Simulation summary

At the r²SCAN level, trigonal As3Cd4K3La2Se4 (space group P-3m1) shows a K_0 of 36 GPa.